Calculated properties

| crystal | symmetry | system | method | remark | ¹⁷O A_iso [MHz] | anisotropic ¹⁷O hyperfine coupling constant b (A∥ = a + 2b) [MHz] |
|---|---|---|---|---|---|---|
| α-quartz SiO2 | P3221 | Al on Si's site next to interstitial F, charge +1, spin 1/2, about C1 symmetry, nucleus: O with 2 Si at 1.60 to 1.63 Å, 2.52 Å from the atom with the most spin | r2SCAN on HSE06 geometries | a lower, rearranged state exists; HSE06, which gave the structure, may spread the hole too far; in a test radical the isotropic part was over 25% off the all-electron value | -15.4 | -18.2 |